{"formula": "SnF4", "sg": "I4/mmm, #139", "case": "+1.6% (001) biaxial strain, out-of-plane dimension fixed", "xc": "r²SCAN+D3(BJ)", "mean nearest-neighbour distance [Å]": 1.965, "maximum first-shell F–neighbour separation r_max [Å]": 2.069}
{"formula": "BiSbS3", "case": "two-dimensional (2D) nanosheet, lattice parameters set to BiSbSe3 values", "xc": "PBE", "mean nearest-neighbour distance [Å]": 2.786, "thickness t measured between outermost atomic centres [Å]": 6.331, "mean distance between the S site and its first-shell neighbors [Å]": 2.866}
{"formula": "MoHf2S6", "case": "two-dimensional (2D) nanosheet", "xc": "PBEsol", "mean nearest-neighbour distance [Å]": 2.468, "thickness t measured between outermost atomic centres [Å]": 3.015, "a [Å]": 3.433, "lattice parameter b [Å]": 17.96, "average Mo-site bond length (6 nearest neighbors) [Å]": 2.442}
{"formula": "Hf2NbN3", "sg": "I4/mmm", "case": "+2.4% uniaxial strain along [001], other dimensions held", "xc": "r2SCAN", "mean nearest-neighbour distance [Å]": 2.209, "minimum first-shell distance around N [Å]": 2.174, "maximum first-shell N–neighbour separation r_max [Å]": 2.378}
{"formula": "TaW3Si8", "sg": "Pmmm", "case": "+3% biaxial strain in the (001) plane, other dimensions held", "xc": "PBE", "mean nearest-neighbour distance [Å]": 2.637, "minimum first-shell distance around W [Å]": 2.654, "maximum first-shell W–neighbour separation r_max [Å]": 2.702}
{"formula": "monoclinic BaBiO3", "sg": "C2/m", "case": "+2.25% shear strain between [010] and [001]", "xc": "PBEsol", "mean nearest-neighbour distance [Å]": 2.268, "minimum first-shell distance around Bi [Å]": 2.133, "maximum first-shell Bi–neighbour separation r_max [Å]": 2.290}
{"formula": "NaBiS2", "sg": "R-3m", "case": "+2.25% biaxial strain in the (0001) plane, other dimensions held", "xc": "PBEsol", "mean nearest-neighbour distance [Å]": 2.875, "minimum first-shell distance around Na [Å]": 2.966, "maximum first-shell Na–neighbour separation r_max [Å]": 2.966}
{"formula": "Ga2TeSe", "sg": "R3m", "case": "-2.25% biaxial strain in the (0001) plane, other dimensions held", "xc": "PBE+D3(BJ)", "mean nearest-neighbour distance [Å]": 2.493, "minimum first-shell distance around Se [Å]": 2.501, "maximum first-shell Se–neighbour separation r_max [Å]": 2.501}
{"formula": "AlGa2P2Sb", "sg": "P3m1, #156", "case": "lattice parameters set to Ga2AlAs2Sb values", "xc": "r2SCAN", "mean nearest-neighbour distance [Å]": 2.460, "average P-site bond length (4 nearest neighbors) [Å]": 2.475}
{"formula": "PtBiTe", "sg": "P213", "case": "+1% biaxial strain in the (001) plane, other dimensions held", "xc": "PBE", "mean nearest-neighbour distance [Å]": 2.801, "minimum first-shell distance around Bi [Å]": 2.838, "maximum first-shell Bi–neighbour separation r_max [Å]": 3.034}
{"formula": "Al4ZnCdO8", "sg": "Cm, #8", "case": "+1.12% shear, axes [010] and [100]", "xc": "PBEsol", "mean nearest-neighbour distance [Å]": 1.912, "minimum first-shell distance around Zn [Å]": 1.945, "maximum first-shell Zn–neighbour separation r_max [Å]": 1.992}
{"formula": "tetragonal PbTiO3", "sg": "P4mm", "case": "+3.6% biaxial strain in the (100) plane, other dimensions held", "xc": "PBEsol", "mean nearest-neighbour distance [Å]": 1.998, "minimum first-shell distance around Ti [Å]": 1.746, "maximum first-shell Ti–neighbour separation r_max [Å]": 2.043}
{"formula": "ZnGaInO4", "sg": "R3m, #160", "case": "uniaxial ε_[0001] = -1.5%, ε_⊥ = 0", "xc": "PBEsol", "mean nearest-neighbour distance [Å]": 1.973, "minimum first-shell distance around Ga [Å]": 1.916, "maximum first-shell Ga–neighbour separation r_max [Å]": 1.956}
{"formula": "ordered Ge0.25Si0.75O2", "sg": "C2/m, #12", "case": "-2.4% (001) biaxial strain, out-of-plane dimension fixed", "xc": "PBEsol", "mean nearest-neighbour distance [Å]": 1.750, "minimum first-shell distance around O [Å]": 1.735, "maximum first-shell O–neighbour separation r_max [Å]": 1.872}
{"formula": "Sc2Se3", "sg": "Pnma", "case": "+2% biaxial strain in the (100) plane, other dimensions held", "xc": "r2SCAN", "mean nearest-neighbour distance [Å]": 2.781, "minimum first-shell distance around Sc [Å]": 2.767, "maximum first-shell Sc–neighbour separation r_max [Å]": 2.888}
{"formula": "CdLaLi2", "sg": "Fm-3m, #225", "case": "lattice parameters set to Li2LaIn values", "xc": "PBE", "mean nearest-neighbour distance [Å]": 3.087, "average Cd-site bond length (8 nearest neighbors) [Å]": 3.087}